{"formula": "LiPt8Cu15", "sg": "Fmmm, orthorhombic", "case": "(113) slab", "xc": "RPBE", "remark": "on the LiPt4Cu7 side of (113), O next to Cu, Li and Pt, H to Cu and Pt", "energy of H2O's fragments side by side in RPBE [eV]": -0.30}
{"formula": "rocksalt tantalum(IV) carbide", "sg": "Fm-3m, cubic", "case": "(100) slab", "xc": "RPBE", "remark": "on (100), O next to Ta, H to C", "energy of H2O's fragments side by side in RPBE [eV]": -0.11}
{"formula": "Mn2FeN3", "sg": "P63/mmc, hexagonal", "case": "(0001) slab", "xc": "RPBE", "remark": "on (0001), O next to Mn, H to N", "energy of H2O's fragments side by side in RPBE [eV]": -0.21}
{"formula": "CoNiPt2", "sg": "P4/mmm, tetragonal", "case": "(102) slab", "xc": "RPBE", "remark": "on (102), O next to Co, H to Ni and Pt", "energy of H2O's fragments side by side in RPBE [eV]": 0.11}
{"formula": "TaW2Pd", "sg": "P4/nmm", "case": "(001) surface", "xc": "RPBE", "remark": "on (001), O next to Pd, H to Pd and Ta", "energy of H2O's fragments side by side in RPBE [eV]": 0.25}
{"formula": "Ta2RuAu", "sg": "P4/nmm, tetragonal", "case": "(001) slab", "xc": "RPBE", "remark": "on (001), next to Au", "energy of H2O's fragments side by side in RPBE [eV]": 1.30}
{"formula": "Ni2ZnAl", "sg": "Fm-3m, cubic", "case": "(110) slab", "xc": "RPBE", "remark": "on (110), O next to Al and Ni, H to Ni", "energy of H2O's fragments side by side in RPBE [eV]": -0.64}
{"formula": "HfTi12", "sg": "P63/m, hexagonal", "case": "(0001) slab", "xc": "RPBE", "remark": "on (0001), next to Hf and Ti", "energy of H2O's fragments side by side in RPBE [eV]": -3.16}